Calculated properties

According to DFT (r2SCAN), the neutral In vacancy (site 1 of 3) in Au2In3Sn in P-4m2, No. 115 (24 atoms per supercell) has a mean outward shift of the defect site's first shell of neighbours of 0.020 Å and a largest shift of a host atom of 0.119 Å.
At the DFT (r2SCAN) level, a neutral Al antisite on the Co site in CoCuAl2 in Fm-3m, No. 225 (32 atoms per supercell) shows a mean outward shift of the defect site's first shell of neighbours of 0.113 Å and a largest shift of a host atom of 0.113 Å.
At the DFT (r2SCAN) level, a neutral Sb antisite on the Al site in InAlAsSb in P-4m2, No. 115 (32 atoms per supercell) shows a mean outward shift of the defect site's first shell of neighbours of 0.248 Å and a largest shift of a host atom of 0.308 Å.
At the DFT (PBEsol) level, the neutral Bi vacancy in SmBi2O4Br in P4/mmm, No. 123 (32 atoms per supercell) shows a mean outward shift of the defect site's first shell of neighbours of 0.333 Å and a largest shift of a host atom of 0.348 Å.
At the DFT (r2SCAN) level, a neutral Mn vacancy (site 4 of 5) in Mn14FeCo in P4/mmm (32-atom cell) (remark: doubtful: the cell may not be fully relaxed) shows a mean outward shift of the defect site's first shell of neighbours of -0.056 Å and a largest shift of a host atom of 0.179 Å.
According to DFT (r2SCAN), the neutral Sr vacancy (9-fold site) in Sr3Mn2O7 in I4/mmm, No. 139 (48 atoms per supercell) (remark: not the ground state) has a mean outward shift of the defect site's first shell of neighbours of 0.094 Å and a largest shift of a host atom of 0.121 Å.
According to DFT (r2SCAN), a neutral As-on-P antisite (site 3 of 5) in InGa7P5As3 in Pm (32-atom cell) has a mean outward shift of the defect site's first shell of neighbours of 0.052 Å and a largest shift of a host atom of 0.067 Å.
According to DFT (r2SCAN), a neutral Ag antisite on the Cu site (site 2 of 3) in AgCu3Zn4 in P4/mmm, No. 123 (32 atoms per supercell) has a mean outward shift of the defect site's first shell of neighbours of 0.050 Å and a largest shift of a host atom of 0.058 Å.